Computed values

dimerized Si(100)-(2×1) with one terminal Si-F bond per dimer atom, etch step F2(g) → F (on a further Si and a further Si) + F (on a further Si), with the surface's Si-Si parted (the first reaction of F2 near the C-Si back bond of (*Si)CF3; once the site has reacted with 2 F2; C in place of the reacting Si atom), periodic slab with a lateral area of 1.18 nm² by transition-state theory on r2SCAN+rVV10 (remark: this method missed its lab check on barriers; another bond may react more easily; the saddle may be that of another motion) -> log10 of the elementary-step rate per free surface site in s⁻¹ from the gas at p = 1 Torr and T = 25 °C 4.3, log10 of the elementary-step rate per free surface site in s⁻¹ from the gas at p = 1 Torr and T = 250 °C 3.8, log10 of the elementary-step rate per free surface site in s⁻¹ from the gas at p = 1 Torr and T = 600 °C 3.7, log10 of the elementary-step rate constant in s⁻¹ from the adsorbed state at T = 25 °C 11.1, log10 of the elementary-step rate constant in s⁻¹ from the adsorbed state at T = 250 °C 11.5
α-cristobalite SiO<sub>2</sub>(101) slab with a surface concentration of 4.9 F atoms per nm², ligand transfer F* + Hacac → acac* + HF, which hands acac to a top Si atom (originally bonded to 3 O and 1 F), lateral cell area of 1.63 nm² by transition-state theory on rev-vdW-DF2//r2SCAN+rVV10 (remark: r2SCAN+rVV10 missed its lab check on barriers; the products lie above the transition state) -> log10 of the gas-surface reaction rate per open site in s⁻¹ at 1 Torr and 150 °C, gas phase as the initial state -9.5, log10 of the gas-surface reaction rate per open site in s⁻¹ at 1 Torr and 250 °C, gas phase as the initial state -7.8, log10 of the gas-surface reaction rate per open site in s⁻¹ at 1 Torr and 350 °C, gas phase as the initial state -6.5, log10 k<sub>ads</sub>→TS (s⁻¹) at 150 °C, adsorbed state as reactant -1.8, log10 k<sub>ads</sub>→TS (s⁻¹) at 250 °C, adsorbed state as reactant 0.8, log10 k<sub>ads</sub>→TS (s⁻¹) at 350 °C, adsorbed state as reactant 2.6
H-covered Si(001)-2×1, reaction SnCl2(g) + H* → SnHCl2* (insertion in a surface bond) at a surface Ge atom next to Si, 2.36 nm² cell by transition-state theory on r2SCAN+rVV10 (remark: not checked against measurements) -> common logarithm of the reaction rate in s⁻¹ per open site under 1 Torr of reactant gas at 400 °C -4.6, common logarithm of the reaction rate in s⁻¹ per open site under 1 Torr of reactant gas at 600 °C -3.1, common logarithm of the reaction rate in s⁻¹ per open site under 1 Torr of reactant gas at 800 °C -2.1, common logarithm of the reaction rate in s⁻¹ per open site under 1 Torr of reactant gas at 1000 °C -1.4, log10 surface reaction rate constant (s⁻¹, from the adsorbed state, 400 °C) 2.2, log10 surface reaction rate constant (s⁻¹, from the adsorbed state, 600 °C) 4.6
otherwise H-terminated 4H-SiC(0001) with bilayer steps, reaction SiH4(g) → SiH3* + H* (dissociative adsorption; SiH3 goes to the C atom and H to the Si atom) at an atom of a step's edge and a top atom bonded to it (bare C and bare Si), 2.62 nm² slab cell by transition-state theory on RPBE//r2SCAN+rVV10 (remark: r2SCAN+rVV10 missed its lab check on barriers) -> common logarithm of the barrier-crossing frequency per free site, in s⁻¹, from the gas at 1 Torr and 1100 °C 1.1, common logarithm of the barrier-crossing frequency per free site, in s⁻¹, from the gas at 1 Torr and 1350 °C 1.4, common logarithm of the barrier-crossing frequency per free site, in s⁻¹, from the gas at 1 Torr and 1600 °C 1.6